Calculations on Sr₂RaO₃ (P3̄m1) with r²SCAN yield a magnetization M of 0.00 μ_B/atom.